First-principles data

crystal; symmetry; case; method; result; measured
cubic Mn3Si; Pm-3m, no. 221; -; TM; formation enthalpy -0.3 eV/atom; Mn3Si (Fm-3m): formation enthalpy -25.6 kcal/mol (298 K)
tetragonal LiAgBa2Te2F2; P-4m2, no. 115; at the lattice parameters of LiAgPb2Te2F2; DFT (LDA); calculated Eg (direct) 1.827 eV; -
trigonal BaFeSbO6; P312, no. 149; ferromagnetic configuration; hybrid DFT (HSE06); calculated energy gap 2.5 eV; -
monoclinic Pb5S2Se2Te; C2/m, no. 12; -; BLYP; hole effective mass mh* harmonically averaged over directions 0.124 mₑ; -